First-principles data

Formula	Symmetry	Theory	Lowest optical-branch frequency at the BZ center (negative for an imaginary mode) [1/cm]
Co$_{5}$CuAl$_{6}$ intermetallic	Cmmm, #65	SevenNet-l3i5 (machine-learned potential)	92.26